Computed values

At the PBEsol ΔSCF on r2SCAN geometries level, Cl on S's site next to Se on S's site in 2H-MoS2 (P63/mmc) (2H polytype, at the measured lattice, charge +1, atom: Se with 3 Mo at 2.52 Å and 6 S at 3.18 Å, part of the defect) (remark: such values missed their lab check, which had only other elements) shows a Se 3d BE shift referenced to the selenium-on-sulfur defect with charge 0 of 0.44 eV. According to HSE06 ΔSCF on r2SCAN geometries, an Al_Zn-H_i pair in zinc(II) selenide (charge 0, atom: Se with 1 Al at 2.44 Å and 3 Zn at 2.46 to 2.48 Å, 2.4 Å from the defect) (remark: such values missed their lab check, which had only other elements) has a Se 3d XPS chemical shift relative to the defect-free host of 0.09 eV.